{"compound": "triclinic Pt3RhSe4I2F2", "space_group": "P1", "method": "rev-vdW-DF2", "calculated band gap [eV]": 0.00}
{"compound": "hexagonal TbNiIn intermetallic", "space_group": "P-62m", "method": "r²SCAN", "formation energy [eV/atom]": -0.56}